Calculated properties

| formula | space group | system | method | remark | result |
|---|---|---|---|---|---|
| wurtzite GaN | P63mc | Ga on N's site, charge +2, spin 1, about C3v symmetry | HSE06 | - | net spin on all the Ga atoms 1.33 electrons; net spin on all the N atoms 0.67 electrons |
| gas-phase reaction Zn(dmap)2 + H2O → Zn(OH)(dmap) + Hdmap | - | dmap: 1-dimethylamino-2-propoxo | transition-state theory on PBE0-D3(BJ) | not checked against measurements; the saddle lies below the separated products; the reactants first form a complex; the barrier from the reactants' complex may be much higher | log10 of the rate per molecule in s⁻¹ under 100 Pa of the co-reactant (200 °C) 4.9; log10 of the rate per molecule in s⁻¹ under 100 Pa of the co-reactant (300 °C) 4.5; log10 of the rate per molecule in s⁻¹ under 100 Pa of the co-reactant (400 °C) 4.1 |
| silicon | - | As at a substitutional site next to B at a substitutional site, in its lowest form at each charge | DD-r2SCAN | - | lowest principal value of the elastic dipole (positive if it expands the crystal) (charge 0) -9.7 eV; middle principal value of the elastic dipole (positive if it expands the crystal) (charge 0) -9.7 eV; highest principal value of the elastic dipole (positive if it expands the crystal) (charge 0) -8.8 eV |
| CoCp(CO)2 adsorbed on Ge(100)-(2×1), with one Cl on each dimer atom | - | coverage 0.78 per nm², intact | r2SCAN+rVV10 | - | shortest nonbonded distance from adsorbate Co to surface Cl 3.33 Å; largest change in Co-C bond length on adsorption 0.043 Å; largest change in C-C bond length on adsorption -0.031 Å |
| dissociative electron attachment to gas-phase SnFCl3 yielding F⁻ and SnCl3 | - | - | ωB97M-V//ωB97X-D3(BJ) | not checked against measurements | thermochemical threshold energy at 0 K 1.26 eV |
| amorphous InGaZnO4 with a low mass density of 4.75 g cm⁻³ | - | O atom (bonded to 1 Ga and 2 Zn; to 2 Ga and 2 Zn without the defect; 2.38 Å from the defect) at an O vacancy (charge +2; the missing O was bonded to 1 In, 1 Ga and 1 Zn; nearest metals In at 2.4 Å, Zn at 2.5 Å, Ga at 3.0 Å, Ga at 3.4 Å and Zn at 3.8 Å) | r2SCAN | such values missed their lab check; a learned potential made the glass; includes a lasting rearrangement of the glass | quadrupole coupling C_Q of ¹⁷O 4.66 MHz; field-gradient asymmetry η 0.30 |
| one Cl atom on free-standing monolayer h-BN with a divacancy | - | at the transition state for passing through | HSE06-D3(BJ) on r2SCAN+rVV10 geometries | bonds of the sheet break open | net spin moment 1 μB; computed gap between the filled and empty levels at Γ (in a periodic sheet of 70 atoms) 1.05 eV |
| gaseous SnHBr | - | name: bromohydridotin | CCSD(T)//ωB97X-D3(BJ) | not checked against measurements | vertical ionization energy 9.19 eV; adiabatic ionization energy 8.99 eV; vertical electron affinity 1.33 eV; adiabatic electron affinity 1.49 eV; anion vertical detachment energy 1.56 eV |
| Σ19 (32-50) twin boundary in WC-type MoP | - | - | PBEsol | not checked against measurements | grain boundary energy 1.162 J/m² |
| indium arsenide | - | Ta at an interstitial site | r2SCAN+rVV10 with HSE06 band edges + a hydrogenic model with r2SCAN's band mass | a lower state may be missing; spin-orbit coupling matters here, and is left out; less sure for a partly filled d or f shell; this method missed its lab check | transition level above valence band (+3/+2) 0.40 eV; transition level below conduction band (+3/+2) 0.03 eV; transition level above valence band (+2/+1) 0.41 eV; transition level below conduction band (+2/+1) 0.01 eV; transition level above valence band (+1/0) 0.42 eV; transition level below conduction band (+1/0) 0.00 eV |
| bare amorphous Al2O3 | - | Al atom (bonded to 2 C and Cl, and to O of the surface) of intact adsorbed AlMe2Cl, coverage 0.90 per nm² | r2SCAN on r2SCAN+rVV10 geometries | one small patch, and a learned potential made the glass; at best metastable, as a reacted form is lower | Bader charge of Al (ground state) 2.32 e; Bader charge of Al (with the core hole, counting its charge) 2.45 e; adsorbate's gain of Bader electrons with the core hole (which overstates the charge transfer) 0.15 |
| non-crystalline In–Ga–Zn oxide with [In]:[Ga]:[Zn] = 4:1:1 | - | In atom (bonded to 5 O and 1 H; to 5 O without the defect; 2.04 Å from the defect) at interstitial H (charge -1; as H on metal; nearest metals In at 1.9 Å, Zn at 2.0 Å, In at 2.0 Å, Ga at 3.2 Å and In at 3.5 Å) | LAK on r2SCAN geometries | such values missed their lab check, which had only other elements; a learned potential made the glass; usually not the lowest form at this charge | quadrupole coupling C_Q of ¹¹⁵In 120 MHz |
| TS1 for Ga-N cleavage of Ga(OH)2(H2O)-NHGa(OH)2(H2O) (GaN cluster model) by HF + H3O⁺ in aqueous solution | - | 3 further explicit waters, etchant at 1 mol/L, its parts already together, a path on which the metal first binds the new group; at this point: Ga-F forms | B3LYP-D4/C-PCM | - | Ga-N distance (bond to the leaving group) 1.941 Å; magnitude of the imaginary frequency 128 cm-1; Ga-F distance (forming bond) 2.579 Å; angle between the forming bond and the bond to the leaving group 79 degrees |
| gas-phase dissociative electron attachment e⁻ + Al(allyl)Me2 → Al(allyl)Me + CH3⁻ | - | - | PBE0-D3(BJ)//ωB97X-D3(BJ) | not checked against measurements | thermochemical threshold energy at 0 K 3.28 eV |
| reaction CH3C(CH2)CCH* → CH2C(CH2)CCH* + H* on Ru/Si-terminated CsCl-type RuSi(110) | - | - | harmonic transition-state theory on RPBE//rev-vdW-DF2 | - | log10 of the forward rate constant in s⁻¹ (200 °C) 0.8; log10 of the forward rate constant in s⁻¹ (300 °C) 2.9; log10 of the forward rate constant in s⁻¹ (400 °C) 4.5; log10 of the backward rate constant in s⁻¹ (300 °C, per site at unit coverages) 9.6; log10 of the reaction probability per collision from the gas (300 °C) -9.0 |
| gaseous GeF(OH) | - | name: fluoro(hydroxo)germanium | ωB97X-D3(BJ) | - | harmonic wavenumber (mode 1 of 6 in ascending order) 259 cm-1; harmonic wavenumber (mode 2 of 6 in ascending order) 501 cm-1; harmonic wavenumber (mode 3 of 6 in ascending order) 644 cm-1; harmonic wavenumber (mode 4 of 6 in ascending order) 726 cm-1; harmonic wavenumber (mode 5 of 6 in ascending order) 824 cm-1; harmonic wavenumber (mode 6 of 6 in ascending order) 3854 cm-1 |